Compound	Case	Theory	Remark	ΔETS (vs. separated reactants) [eV]	Surface reaction barrier starting from the adsorbed state [eV]
amorphous SiO₂ with 4.1×10¹⁴ OH/cm²	reaction [C7H17NO2Si]H* + Ru(EtCp)2 → [C7H17NO2Si]Ru(EtCp)* + EtCpH (Ru(EtCp)2 = bis(ethylcyclopentadienyl)ruthenium) at a full inhibitor layer of (3-aminopropyl)triethoxysilane (bound by APTES + H* → SiC7H18NO2* + C2H6O; 1.4 per nm²), less one molecule per cell,, 1.45 nm² of surface per supercell	HSE06-D3(BJ)//r²SCAN+rVV10	not checked against measurements; an unconfirmed saddle; one patch of a glass that a learned potential made; the slab has a lower form	2.04	3.27